Calculated properties

| Formula | Space group | System | Theory | Result |
|---|---|---|---|---|
| Co2Fe | #187 | - | LDA | magnetic moment per atom 1.70 Bohr magnetons per atom |
| ordered NbAs0.5P0.5 | #31 | superlattice, 2/2 stacking | MACE-MPA-0 (machine-learned potential) | V/N 16.5 Å^3/atom |